[DFT (PBEsol)] tetragonal NaGaSe2 (space group #140), neutral vacancy on the Se sublattice (VSe), 32-atom cell, from the pure elements: energy of formation = 2.4 eV